{"formula": "TaW₂Mo₃", "sg": "Pm, No. 6", "case": "+1.5% [100] uniaxial strain", "xc": "DFT (PBE)", "electronic density of states near the Fermi level (within about 0.2 eV) [states/eV per atom]": 0.447}